Formula & Space group & System & experimental value & Method & Result \\
\hline
In2CuAu3 & P4mm & - & - & DFT (PBEsol) & ΔE_f -0.11 eV atom⁻¹ \\
monoclinic digallium trisulfide & Cc & - & formation enthalpy = -122.8 kcal/mol (298 K) & DFT (PBE) & ΔE_f -0.67 eV atom⁻¹ \\
Na3AsS4 & P-421c & (001) surface, 14.4 Å film & - & DFT (PBE) & CBM depth below vacuum 4.22 eV \\
Fe2AsI & P4mm & Sn substituting for As, 25% Sn & - & r2SCAN+rVV10 & density of electronic states g(E) within roughly 0.4 eV on either side of the Fermi level 0.598 states/eV per atom; spin polarization near the Fermi level -23.22 %; total spin magnetic moment of the cell 21.63 μB; maximum local spin moment 2.747 μB \\